Computed values

yttrium dialuminide [#227], -1% biaxial strain in the (001) plane | PET-MAD-S 1.6 (machine-learned potential) | lowest optical phonon at the zone centre (negative if imaginary) 144.7 cm⁻¹
Li1 Ni1 Si2 [#63] | MACE-MPA-0 (machine-learned potential) (remark: doubtful: it relaxed to a cell whose proportions differ from the given one's by over 8%) | lowest optical phonon at the zone centre (negative if imaginary) 97.49 cm⁻¹
Au4 Ba1 S6 [#166] | PET-MAD-S 1.6 (machine-learned potential) | lowest optical phonon at the zone centre (negative if imaginary) 40.56 cm⁻¹
ferroelectric lithium metatantalate [#161], -0.75% uniaxial strain along [11-20] | PET-MAD-S 1.6+D3(BJ) (machine-learned potential) | lowest optical phonon at the zone centre (negative if imaginary) 147.9 cm⁻¹
NaAgSe [P4/nmm] | LDA | lowest optical phonon at the zone centre (negative if imaginary) 55.20 cm⁻¹
manganous bromide, freestanding sheet, on the lattice of MnCl2 | PBE | lowest optical phonon at the zone centre (negative if imaginary) 80.08 cm⁻¹
SrSi2 [P4132] | PBEsol | lowest optical phonon at the zone centre (negative if imaginary) 62.38 cm⁻¹
niobium monophosphide [#109] | LAK | lowest optical phonon at the zone centre (negative if imaginary) 150.8 cm⁻¹
aurous sulfate [#70] | PBE+D3(BJ) | lowest optical phonon at the zone centre (negative if imaginary) 18.21 cm⁻¹
NiAs-type platinum monobismuthide | PBE | lowest optical phonon at the zone centre (negative if imaginary) 65.61 cm⁻¹
hexagonal cadmium monosulfide | CHGNet 0.3.0+D3(BJ) (machine-learned potential) | lowest optical phonon at the zone centre (negative if imaginary) 64.01 cm⁻¹
Ge2 N4 Sn1 [#160] | PET-MAD-S 1.6 (machine-learned potential) | lowest optical phonon at the zone centre (negative if imaginary) 129.8 cm⁻¹
silver aluminium oxide [#194], +1.5% biaxial strain in the (0001) plane | PBEsol | lowest optical phonon at the zone centre (negative if imaginary) 48.87 cm⁻¹ | mean electronic relative permittivity 5.863 | long-wavelength refractive index (mean over directions) 2.421 | birefringence (extraordinary less ordinary index) -0.169
Pb4TeSe3 [Pm-3m], -3.6% uniaxial strain along [111] | GFN1-xTB (tight binding) | lowest optical phonon at the zone centre (negative if imaginary) -70.18 cm⁻¹
wurtzite cadmium(II) telluride | PET-OMAD-S+D3(BJ) (machine-learned potential) | lowest optical phonon at the zone centre (negative if imaginary) 24.05 cm⁻¹
C1 Hf1 N1 Ti1 [#123] | PBE | lowest optical phonon at the zone centre (negative if imaginary) 217.2 cm⁻¹
Sr4Sb2O [I4/mmm], on the lattice of Sr4As2O | MACE-MPA-0 (machine-learned potential) | lowest optical phonon at the zone centre (negative if imaginary) 69.95 cm⁻¹
Hg1 Mg5 Se2 Te4 [#156] | PET-OMat-S (machine-learned potential) | lowest optical phonon at the zone centre (negative if imaginary) 18.47 cm⁻¹
YGa3 [Pm-3m], at 10 GPa | PET-OMAD-S (machine-learned potential) | lowest optical phonon at the zone centre (negative if imaginary) 112.6 cm⁻¹
Li4AsH [I41/a] | r2SCAN+D3(BJ)-ATM | lowest optical phonon at the zone centre (negative if imaginary) 80.30 cm⁻¹ | mean electronic relative permittivity 6.146 | long-wavelength refractive index (mean over directions) 2.479
α-ditantalum carbide [#164], +2% biaxial strain in the (0001) plane, other dimensions held | PBE | lowest optical phonon at the zone centre (negative if imaginary) 115.1 cm⁻¹
orthorhombic lanthanum dititanate [#36], -1.5% biaxial strain in the (010) plane, other dimensions held | SevenNet-l3i5+D3(BJ) (machine-learned potential) | lowest optical phonon at the zone centre (negative if imaginary) 40.23 cm⁻¹
H2HfMoO6 [R-3] | PET-MAD-S 1.6 (machine-learned potential) | lowest optical phonon at the zone centre (negative if imaginary) -1520 cm⁻¹
Ca1 Cd2 Sb2 [#164] | PBEsol+D3(BJ) | lowest optical phonon at the zone centre (negative if imaginary) 49.70 cm⁻¹